DFT results

- Ta2GaC MAX phase (P63/mmc), Sn substituting for Ga, 1 in 8: r2SCAN+SOC (remark: doubtful: it includes the strain energy of another functional's geometry) substitutional energy 0.86 eV
- SrMgSc2Au4 (R-3m), point defect W_Sc, 1 in every 8 substituted: r2SCAN+SOC (remark: doubtful: it includes the strain energy of another functional's geometry) substitutional energy 3.99 eV